Calculated properties

Calculations on TiIrGe in P-6m2 (+0.75% strain applied along the [0001] axis) with DFT (PBEsol) (remark: without LO-TO splitting) yield a highest optical phonon frequency at Γ of 265 cm^-1.
With DFT (PBEsol), we obtain for BaO2 in Cmcm a calculated density of 4.744 g/cc, a nearest-neighbor distance averaged over all atoms of 1.856 Å, an a-axis length of 6.050 Å, a b-axis lattice constant of 7.594 Å, a unit-cell edge length c of 5.160 Å and a mean Ba-site bond distance (CN = 8) of 2.670 Å. Measurements on BaO2 (tetragonal, I4/mmm) find a density of 5.43 g/cm³.
Calculations on Fe3Cu4Ga in P4/mmm with DFT (PBEsol) (remark: without LO-TO splitting) yield a highest optical phonon frequency at Γ of 276 cm^-1.
Calculations on CaZn3SeTe3 in R3m with DFT-LDA yield a frequency of the lowest Γ-point optical mode (negative values denote imaginary frequencies) of 18.27 cm^-1.
Calculations on BeCdSi2As4 in I-4 with HLE16 yield a computed minimum vertical band gap of 1.411 eV.
With BEEF-vdW, we obtain for InFBrI in R3m an E_form of -1.17 eV per atom.
With HSE06+D3, we obtain for CuAu-ordered CuAlSe2 (under uniaxial strain of +1.6% in the [110] direction, other dimensions fixed) a computed minimum vertical band gap of 2.058 eV, a strain energy E_s of 1.056 meV per atom and a σ_uniaxial (tensile > 0) of 1.134 GPa. Experiment gives unstrained CuAlSe2 (I-42d) a band gap of 2.6 eV.
Calculations on Ca2AlCoO5 in P1 with v2-sregTM (remark: not the ground state) yield a maximum local spin moment of 2.873 μ_B.
Calculations on FeCuP in P4/nmm with HSE06 hybrid DFT (remark: without LO-TO splitting) yield a highest optical phonon frequency at Γ of 443 cm^-1.
With SevenNet-0 (machine-learned potential), we obtain for MoAl in Fd-3m (remark: without LO-TO splitting) a highest optical phonon frequency at Γ of 287 cm^-1.
Calculations on Cd2Sn2SSe2Te in Pmm2 with DFT-LDA (remark: doubtful: it includes the strain energy of another functional's geometry) yield an E_form of -0.38 eV per atom.
With DFT (PBEsol), we obtain for LaSc2Ga3 in P4/mmm (biaxially strained by +1.6% in the (001) plane) a cell volume per atom of 20.7 Å3/atom.
With r2SCAN meta-GGA, we obtain for Cs3Au2I in Immm (-2% strain applied along the [001] axis) a strain energy E_s of 0.477 meV per atom and a σ_uniaxial (tensile > 0) of -0.143 GPa.
Calculations on AlTiTa in P4/nmm with SG4 yield an electronic density of states near the Fermi level (within about 0.2 eV) of 0.982 states/eV per atom.
Calculations on MgZrRu4 in F-43m (fixed MgZrCo4 cell) with r2SCAN meta-GGA yield an electronic density of states near the Fermi level (within about 0.2 eV) of 0.794 states/eV per atom.
Calculations on Ca2OBrI in C2/m with r2SCAN+D4 yield a hole conductivity effective mass (directional harmonic mean) of 0.885 m_e.
Calculations on CuAl2 in Cmcm with HSE06 hybrid DFT yield an E_form of -0.06 eV per atom. Experimentally, CuAl2 (θ, I4/mcm) has a formation enthalpy of -40.2 kJ/mol.
Calculations on RuRh in P-6m2 with HISS yield a computed band gap of 0.00 eV.
Calculations on KBO2 in I-42d with SCAN+rVV10 yield a hole conductivity effective mass (directional harmonic mean) of 1.479 m_e.
Calculations on SrCaAl2Si2O8F2 in C2 with GW (G0W0 from r2SCAN) yield a computed minimum vertical band gap of 8.186 eV.
Calculations on MnNi3S4 in P-43m (biaxially strained by -0.75% in the (110) plane) with r2SCAN meta-GGA yield a cell volume per atom of 16.5 Å3/atom.
Calculations on MgCO3 in P321 (+1% strain applied along the [0001] axis) with GW (G0W0 from r2SCAN) yield a computed minimum vertical band gap of 8.623 eV.
With MACE-MPA-0 (machine-learned potential), we obtain for ScHOSe in P21/m an E_form of -1.94 eV per atom.
With r2SCAN meta-GGA, we obtain for BaYZn2Ge2 in P-3m1 a resistivity ρ at 300 K of 82.2 micro-ohm cm.
With DFT (PBEsol), we obtain for Mg2SeS in P-4m2 (2 + 2 superlattice) a cell volume per atom of 24.3 Å3/atom.
Calculations on Ti2NiPdGa2 in P-6m2 (12 GPa) with HSE06 hybrid DFT yield a frequency of the lowest Γ-point optical mode (negative values denote imaginary frequencies) of 38.94 cm^-1.
Calculations on TiZrC2 in R-3m with DFT (PBEsol) yield a cell volume per atom of 11.3 Å3/atom.
Calculations on CuGaSSe in I2_12_12_1 with WC yield a computed band gap of 0.54 eV. In experiments on CuGaSSe (I-42d), the optical gap is 1.92 eV (temperature not clearly stated, probably 77 K, absorption).
Calculations on Ra4SrO5 in I4/m with PET-MAD-S 1.6 (machine-learned potential) yield a bulk modulus B of 62 GPa.
With rVV10, we obtain for LiH4WNS4 in I-4 a cell volume per atom of 16.9 Å3/atom.
Calculations on Li5AgH4At2 in C222 with r2SCAN+D3(BJ)-ATM yield an E_form of -0.55 eV per atom.
Calculations on SnPbSi2O8 in Cmm2 with PET-OMAD-S (machine-learned potential) yield a G_Hill of 108.5 GPa, a Young's modulus E in the Hill approximation of 276.7 GPa, a ν_VRH of 0.276, a longitudinal sound speed in the polycrystalline material of 7.148 km s⁻¹, an aggregate shear-wave velocity V_S of 3.978 km s⁻¹ and a θ_D from the mean sound velocity of 606.2 K.